Compound & Space group & System & Theory & Result \\
\hline
AuAgBr$_6$ & R-3 & - & hybrid DFT (HSE06) & avg. NN distance r$_{NN}$ 2.548 angstrom; lattice constant a 6.771 angstrom; c lattice constant 17.93 angstrom; average distance from the Br site to its 2 nearest neighbors 2.667 angstrom \\
TiSnS$_4$ & I-4 & on the lattice of HfSnS4 & DFT (r2SCAN) & avg. NN distance r$_{NN}$ 2.305 angstrom; average distance from the Ti site to its 4 nearest neighbors 2.282 angstrom \\
Pt$_5$Au & P-62m & on the lattice of Pt5Cu & DFT (PBEsol) & avg. NN distance r$_{NN}$ 2.708 angstrom; average distance from the Au site to its 12 nearest neighbors 2.751 angstrom \\
Pb$_2$CdSnTe$_4$ & P4mm & -2.4% biaxial strain in the (110) plane, other dimensions held & DFT (r2SCAN) & avg. NN distance r$_{NN}$ 3.025 angstrom; minimum distance from Pb to its nearest neighbors 3.111 angstrom; longest center-to-vertex distance in the Pb coordination polyhedron 3.267 angstrom \\
Ra$_2$LaSbO$_6$ & R-3 & +1.5% uniaxial strain along [11-20], other dimensions held & DFT (PBEsol) & avg. NN distance r$_{NN}$ 2.236 angstrom; minimum distance from Ra to its nearest neighbors 2.954 angstrom; longest center-to-vertex distance in the Ra coordination polyhedron 3.266 angstrom \\
Y$_2$O$_2$Te & I4/mmm & +1.6% biaxial strain in the (110) plane, other dimensions held & DFT (PBEsol) & avg. NN distance r$_{NN}$ 2.475 angstrom; minimum distance from O to its nearest neighbors 2.236 angstrom; longest center-to-vertex distance in the O coordination polyhedron 2.236 angstrom \\
ordered Nb$_{0.4}$Ta$_{0.6}$ & C2/m & on the lattice of Nb2Mo3 & DFT (r2SCAN) & avg. NN distance r$_{NN}$ 2.751 angstrom; average distance from the Ta site to its 8 nearest neighbors 2.781 angstrom \\
marcasite-type RuN$_2$ & - & +4.5% uniaxial strain along [001], other dimensions held & DFT (r2SCAN) & avg. NN distance r$_{NN}$ 1.574 angstrom; minimum distance from N to its nearest neighbors 1.327 angstrom; longest center-to-vertex distance in the N coordination polyhedron 1.327 angstrom \\
ordered Mg$_{0.5}$Cd$_{1.5}$Pd & P6/mmm & on the lattice of MgPd2Zn3 & DFT (r2SCAN) & avg. NN distance r$_{NN}$ 2.625 angstrom; average distance from the Cd site to its 8 nearest neighbors 2.569 angstrom \\
In2AlP2Sb & Cm & on the lattice of In2AlP2As & DFT (r2SCAN) & avg. NN distance r$_{NN}$ 2.432 angstrom; average distance from the Sb site to its 4 nearest neighbors 2.689 angstrom \\
YTaN$_2$O & Pmc2$_1$ & on the lattice of LaTaN2O & DFT (r2SCAN) & avg. NN distance r$_{NN}$ 2.050 angstrom; average distance from the Y site to its 6 nearest neighbors 2.503 angstrom \\
Ir$_2$PdGa$_3$ & P4/mmm & +1.5% shear strain between [100] and [001] & DFT (r2SCAN) & avg. NN distance r$_{NN}$ 2.620 angstrom; minimum distance from Ga to its nearest neighbors 2.605 angstrom; longest center-to-vertex distance in the Ga coordination polyhedron 3.248 angstrom \\
AlGa$_2$PSb$_2$ & I-4m2 & on the lattice of AlGa2PAs2 & DFT (r2SCAN) & avg. NN distance r$_{NN}$ 2.396 angstrom; average distance from the Sb site to its 4 nearest neighbors 2.490 angstrom \\
full-Heusler MnCo$_2$Sn & - & +1.12% shear strain between [110] and [001] & DFT (r2SCAN) & avg. NN distance r$_{NN}$ 2.562 angstrom; minimum distance from Co to its nearest neighbors 2.561 angstrom; longest center-to-vertex distance in the Co coordination polyhedron 2.594 angstrom \\
Ca$_2$CuO$_4$ & I4/mmm & on the lattice of Sr2CuO4 & DFT (r2SCAN) & avg. NN distance r$_{NN}$ 2.095 angstrom; average distance from the Ca site to its 9 nearest neighbors 2.630 angstrom \\
CdHgZn$_2$Se$_4$ & P3m1 & on the lattice of CdHgZn2S4 & DFT (r2SCAN) & avg. NN distance r$_{NN}$ 2.412 angstrom; average distance from the Se site to its 4 nearest neighbors 2.451 angstrom \\